{"compound": "4H-SiC", "system": "nickel-for-silicon substitution, 4H polytype, charge -1, spin 3/2, on the hexagonal site of Si, about C3v symmetry, nucleus: C with 4 Si at 1.88 to 1.90 Å, 4.77 Å from the atom with the most spin, mean of 3 alike", "method": "HSE06", "smallest-magnitude principal component of the carbon-13 HFC tensor [MHz]": 1.95, "middle principal component of the carbon-13 HFC tensor (ordered by magnitude) [MHz]": 1.96, "principal ¹³C hyperfine coupling constant of largest magnitude [MHz]": 3.42, "core contribution to A_iso(¹³C) [MHz]": -0.33}
{"compound": "diamond (C)", "system": "NV center, charge -2, spin 1/2, about Cs symmetry, nucleus: C with 4 C at 1.54 to 1.56 Å, 2.46 Å from the atom with the most spin, mean of 2 alike", "method": "HSE06", "smallest-magnitude principal component of the carbon-13 HFC tensor [MHz]": 22.7, "middle principal component of the carbon-13 HFC tensor (ordered by magnitude) [MHz]": 22.7, "principal ¹³C hyperfine coupling constant of largest magnitude [MHz]": 31.9, "core contribution to A_iso(¹³C) [MHz]": -2.68}